DFT results

| formula | symmetry | case | measured | theory | remark | result |
|---|---|---|---|---|---|---|
| Fe3 Ga2(10-11) slab | R-3m | 13.5 Å thick layer | - | HSE12 | doubtful: it includes the strain energy of another functional's geometry | surface energy 1.24 J/m2 |
| orthorhombic BaSi2 | - | Mg(Si) defect (site 2 of 3), sublattice concentration 1/16 | undoped BaSi2 (orthorhombic, BaSi2 type, Pnma): band gap = 1.3 eV (300 K, indirect; one of two listed values) | HSE06 | - | calculated widest gap near the Fermi level 0.813 eV; calculated gap between filled and empty levels 0.813 eV |
| Cr2 Ti1 | Fd-3m | vanadium substitutional on titanium, sublattice concentration 1/8 | - | r²SCAN | - | density of states within about 0.4 eV of the Fermi level 0.573 states/eV per atom |
| CaCuAl | I4/mmm | - | - | MS-PBEl | - | density of states within about 0.4 eV of the Fermi level 0.350 states/eV per atom |